Simulation summary

Q: What does r2SCAN meta-GGA give for HfCo2B2 (Fddd, orthorhombic)?
A: The shear modulus is 90 GPa and the Young's modulus is 238 GPa.

Q: What does r2SCAN meta-GGA give for Tb4MnNi3Si4 (Pm, monoclinic)?
A: The formation energy is -0.78 eV/atom.

Q: What does r2SCAN meta-GGA give for BaPt(CN)4 (P4/mmm, tetragonal)?
A: The formation energy is -0.27 eV/atom.

Q: What does DFT (PBEsol) give for AgIO3 (P212121)?
A: The calculated band gap is 2.29 eV.
In experiments on AgIO3 (Pca21), the band gap is 3.4 eV (approximate value).

Task: estimate the HSE06 hybrid DFT result for NaMn2HO2 (Cmc21).
Answer: calculated least direct gap 3.71 eV

Task: estimate the r2SCAN+U result for MnB2O4 (C222_1, orthorhombic).
Answer: largest atomic moment 4.14 μB, magnetisation 0.00 T and lead of parallel spins over the best other order -20.3 meV per magnetic atom

Task: estimate the r2SCAN+U result for AgVF7 (Imma, orthorhombic).
Answer: density 3.45 g/cm³ and energy above competing phases 21 meV/atom

Q: What does r2SCAN meta-GGA give for YNb3N4 (R-3m, rhombohedral)?
A: The formation energy is -1.33 eV/atom.